First-principles data

dimerized Si(100) (2×1) with a single H chemisorbed on every dimer atom, one impact of a neutral 25 eV Ar atom, incident along the normal, on a line that passes 1.92 Å from Si 1.2 Å below the top and 0.14 Å from Si 2.5 Å below the top, slab at 0 K, at the moment of the greatest force on the projectile by PBEsol on r2SCAN geometries (remark: not checked against measurements; one trajectory, not a mean) -> potential energy (relative to the slab at rest and the projectile far away) 12.89 eV
clean (111)-oriented platinum surface, one impact of a neutral 6.8 eV Xe atom, incident at 30° from the normal, on a line that passes 0.39 Å from Pt at the top and 0.99 Å from Pt 2.3 Å below the top, slab at 0 K, at the moment of the greatest force on the projectile by r2SCAN+rVV10 on r2SCAN geometries (remark: not checked against measurements; one trajectory, not a mean) -> potential energy (relative to the slab at rest and the projectile far away) 3.96 eV